Calculations on Co_6 cluster on the clean TaC(100) surface (unreacted adsorbed state) with RPBE (remark: the same calculation in r2SCAN+rVV10 missed its lab check; a larger cell may hold a lower, longer shape; the program warned about an electronic state) yield an energy of the heaped or upright form less the flat-lying form of -0.45 eV.

Calculations on Ag_4 cluster on 1L-MoS₂ (unreacted adsorbed state) with HSE06+D3(BJ)//r²SCAN+rVV10 (remark: the same calculation in r2SCAN+rVV10 missed its lab check) yield an energy of the heaped or upright form less the flat-lying form of -0.08 eV.

Calculations on a supported Rh_5 cluster on bare m-HfO₂(1̄11) (unreacted adsorbed state) with r²SCAN+rVV10 (remark: this method missed its lab check) yield an energy of the heaped or upright form less the flat-lying form of -1.12 eV.

Calculations on 4-atom Sn nucleus on a Co(0001) substrate (unreacted adsorbed state) with RPBE (remark: the same calculation in r2SCAN+rVV10 missed its lab check) yield an energy of the heaped or upright form less the flat-lying form of 0.97 eV.

Calculations on a supported Re_5 cluster on a graphene sheet (unreacted adsorbed state) with rev-vdW-DF2 (remark: the same calculation in r2SCAN+rVV10 missed its lab check) yield an energy of the heaped or upright form less the flat-lying form of -2.08 eV.

Calculations on 6-atom Fe nucleus on a Ru(0001) substrate (unreacted adsorbed state) with r²SCAN+rVV10 (remark: this method missed its lab check; its magnetic state differs between methods) yield an energy of the heaped or upright form less the flat-lying form of 0.81 eV.

Calculations on 3-atom Al nucleus on a W(110) substrate (unreacted adsorbed state) with r²SCAN+rVV10 (remark: this method missed its lab check) yield an energy of the heaped or upright form less the flat-lying form of 2.10 eV.

Calculations on a 6-atom Rh cluster on hydroxylated α-Al2O3(0001), with 15.3 bridging OH per nm² (unreacted with the surface) with r²SCAN+rVV10 (remark: this method missed its lab check; the flat form isn't level) yield an energy of the heaped or upright form less the flat-lying form of -2.59 eV.